First-principles data

formula	space group	method	result
CaB3C	P4/mbm, No. 127	r2SCAN	density 2.97 g/cm³; energy above competing phases 65 meV/atom; cohesive energy 6.04 eV/atom; states at Fermi level 0.11 per eV per atom
NaCu4S4	R-3m, No. 166	r2SCAN	density 4.43 g/cm³; cohesive energy 3.63 eV/atom; states at Fermi level 0.251 per eV per atom